First-principles data

r2SCAN+rVV10 gives 4-atom Bi cluster on the Ag(111) surface (most stable three-dimensional or standing geometry) a shortest Bi-Bi distance within the cluster of 3.07 Å, a shortest distance to a surface Ag atom of 3.08 Å, a net Bader charge on the cluster of 0.35 e, a net Hirshfeld spin moment on the cluster of 0.0 μB and an adhesion energy against the free cluster frozen in this shape (positive if bound) of 2.34 eV.